monoclinic HfO2 (P21/c), ruthenium incorporated on the hafnium sublattice, charge +1, spin 3/2, about C1 symmetry, nucleus: Ru with 6 O at 1.87 to 2.06 Å, part of the defect and with the most spin by HSE06 (remark: not checked against measurements) => ¹⁰¹Ru nuclear quadrupole coupling constant e²qQ/h 58.3 MHz, EFG asymmetry parameter η 0.03
removal of one iodine atom from an isolated PI3 molecule to leave PI2 by B2GP-PLYP-D3(BJ)//ωB97X-D3(BJ) (remark: not checked against measurements) => dissociation energy at 0 K 1.86 eV